compound, symmetry, method, "electrons per atom (filled shells, Ag 4d)", "band centre from the Fermi level (filled shells, Ag 4d) [eV]", "electrons per atom (filled shells, In 5s)", "band centre from the Fermi level (filled shells, In 5s) [eV]", "electrons per atom (filled shells, In 5p)", "band centre from the Fermi level (filled shells, In 5p) [eV]"
Sr2AgIn, P2_1/m, DFT (r2SCAN), 9.9, -4.88, 1.6, -5.29, 3.4, -1.12